First-principles data

- CaGa [Pnma]: r2SCAN Drude plasma frequency 2.87 eV, rms band velocity at the Fermi level 3.88 ×10⁵ m/s, electrical resistivity times electron MFP 24.4 ×10⁻¹⁶ Ω m², plasma frequency along the direction where it is lowest 2.74 eV, Drude plasma energy (maximum over directions) 2.93 eV, ρλ along the most favorable axis 21.8 ×10⁻¹⁶ Ω m²
- La$_{3}$Ir$_{4}$Ge$_{4}$ [Immm]: r2SCAN imaginary part of the interband dielectric function at 0.5 eV 51, imaginary part of the interband dielectric function at 0.75 eV 32, imaginary part of the interband dielectric function at 1 eV 33, imaginary part of the interband dielectric function at 1.25 eV 29, imaginary part of the interband dielectric function at 1.5 eV 19, imaginary part of the interband dielectric function at 2 eV 17